When rock-salt CsF [Fm-3m] (+1.6% uniaxial strain along [001]) is calculated with LDA, the hole mass (harmonic mean over directions) is 1.872 m_e, the energy relative to the unstrained cell is 1.173 meV/atom and the uniaxial stress, positive in tension is 0.975 GPa.
When Mg2SnGeAsP3 [P1] is calculated with r²SCAN, the hole mass (harmonic mean over directions) is 0.306 m_e, the highest zone-centre vibration of the computed cell is 373.9 cm⁻¹ and the energy of mixing from Mg2SnGeP4 and Mg2SnGeAs4 in the I-4 structure is 2.111 meV/atom.
We ran r2SCAN+D4 on Li2BaSiS4 [I-42m] and found that its hole mass (harmonic mean over directions) is 0.938 m_e.
When HfV2WO10 [P4] is calculated with r²SCAN (remark: doubtful), the hole mass (harmonic mean over directions) is 0.589 m_e.
We ran r²SCAN on K2Cu2SSe [Amm2] (remark: doubtful) and found that its hole mass (harmonic mean over directions) is 0.576 m_e.
We ran GGA-PBEsol on CuNbVO6 [P1] (remark: doubtful) and found that its hole mass (harmonic mean over directions) is 3.094 m_e.
We ran r2SCAN+SOC on Lu3ScC2F4 [Cm] (remark: doubtful) and found that its hole mass (harmonic mean over directions) is 0.916 m_e.
When SrPdO3 [C2/m] is calculated with GGA-PBEsol, the hole mass (harmonic mean over directions) is 2.171 m_e, the shear modulus (Hill average) is 35.72 GPa, the Young's modulus (Hill average) is 94.35 GPa, the Poisson's ratio (Hill average) is 0.321 and the longitudinal speed of sound in a polycrystal is 4.738 km/s.
We ran PBEsol+D3(BJ) on Be2Cd3STe4 [Imm2] and found that its hole mass (harmonic mean over directions) is 0.449 m_e.
We ran GGA-PBEsol on Cs2Sb2OTe3 [P1] and found that its hole mass (harmonic mean over directions) is 0.808 m_e, its shear modulus (Hill average) is 4.66 GPa, its Young's modulus (Hill average) is 12.35 GPa, its Poisson's ratio (Hill average) is 0.325 and its longitudinal speed of sound in a polycrystal is 1.907 km/s.
We ran r²SCAN on AgCuIn2SeSTe2 [P1] and found that its hole mass (harmonic mean over directions) is 0.162 m_e, its highest zone-centre vibration of the computed cell is 282.4 cm⁻¹ and its energy of mixing from AgCuIn2Se2Te2 and AgCuIn2S2Te2 in the C2 structure is -1.064 meV/atom.
We ran GGA-PBEsol on SnSi2P3 [P1] (remark: doubtful: the gap is so narrow that the bands may be inverted) and found that its hole mass (harmonic mean over directions) is 0.349 m_e.
We ran mBJ on BeHg4Te5 [I-4] and found that its hole mass (harmonic mean over directions) is 0.148 m_e.
We ran mBEEF on CsLiZnS2 [C2/c] and found that its hole mass (harmonic mean over directions) is 0.792 m_e.
When KGeH3 [P21/m] is calculated with GGA-PBEsol, the hole mass (harmonic mean over directions) is 1.433 m_e, the shear modulus (Hill average) is 8.33 GPa, the Young's modulus (Hill average) is 20.71 GPa, the Poisson's ratio (Hill average) is 0.243, the longitudinal speed of sound in a polycrystal is 3.205 km/s and the transverse speed of sound in a polycrystal is 1.868 km/s.
When Ca2Ge2TeSe3 [Pm] is calculated with GLLB-SC, the hole mass (harmonic mean over directions) is 0.774 m_e.
When Cs3Na3As2 [R-3m] is calculated with GGA-PBEsol (remark: doubtful: the gap is so narrow that the bands may be inverted), the hole mass (harmonic mean over directions) is 1.558 m_e.
When Rb2CdZn2O4 [C2/m] is calculated with GGA-PBEsol (remark: doubtful), the hole mass (harmonic mean over directions) is 1.594 m_e.
When SrLiSb [P-6m2] is calculated with r2SCAN+SOC, the hole mass (harmonic mean over directions) is 0.390 m_e.
When MoSnS2Te2 [C2] is calculated with GGA-PBEsol (remark: doubtful: it relaxed to a cell whose proportions differ from the given one's by over 8%), the hole mass (harmonic mean over directions) is 0.277 m_e.
When K2Na2Cu4TeSe3 [Cm] is calculated with r²SCAN, the hole mass (harmonic mean over directions) is 0.224 m_e, the highest zone-centre vibration of the computed cell is 229.5 cm⁻¹ and the energy of mixing from KNaCu2Te2 and KNaCu2Se2 in the P-3m1 structure is 11.15 meV/atom.
We ran GGA-PBEsol on Cu2AlBSe4 [I-4] and found that its hole mass (harmonic mean over directions) is 0.395 m_e, its shear modulus (Hill average) is 38.22 GPa, its Young's modulus (Hill average) is 99.80 GPa, its elastic constant C11 is 117.9 GPa and its elastic constant C12 is 66.85 GPa.
When SnSiO4 [P2221] is calculated with GGA-PBEsol, the hole mass (harmonic mean over directions) is 2.942 m_e, the shear modulus (Hill average) is 17.16 GPa, the Young's modulus (Hill average) is 42.57 GPa, the Poisson's ratio (Hill average) is 0.240 and the longitudinal speed of sound in a polycrystal is 3.894 km/s.
When Cu2ZnAl2Se5 [Cm] is calculated with optPBE-vdW, the hole mass (harmonic mean over directions) is 0.669 m_e.
When Zn2SiGePAs3 [P1] is calculated with GGA-PBEsol, the hole mass (harmonic mean over directions) is 0.162 m_e, the shear modulus (Hill average) is 44.68 GPa, the Young's modulus (Hill average) is 111.9 GPa, the highest zone-centre vibration of the computed cell is 440.4 cm⁻¹, the energy of mixing from Zn2Si2PAs3 and Zn2Ge2PAs3 in the C2 structure is 0.167 meV/atom and the Poisson's ratio (Hill average) is 0.253.
When Li2TaBiO6 [R3] is calculated with MS1, the hole mass (harmonic mean over directions) is 2.378 m_e.
When Li4CaAs2 [R-3m] is calculated with GAM, the hole mass (harmonic mean over directions) is 0.279 m_e.
When Na2ZrBr6 [Fm-3m] is calculated with GGA-PBEsol (remark: doubtful), the hole mass (harmonic mean over directions) is 1.052 m_e.
We ran r2SCAN+rVV10 on TiSiC2 [P6_3mc] and found that its hole mass (harmonic mean over directions) is 0.718 m_e.
When NaYSSe [R3m] is calculated with LDA, the hole mass (harmonic mean over directions) is 0.484 m_e.
We ran MS0 on InAl4P5 [R3m] and found that its hole mass (harmonic mean over directions) is 0.398 m_e.
We ran r²SCAN on InGa4Sb5 [Imm2] (remark: doubtful: the gap is so narrow that the bands may be inverted) and found that its hole mass (harmonic mean over directions) is 0.046 m_e.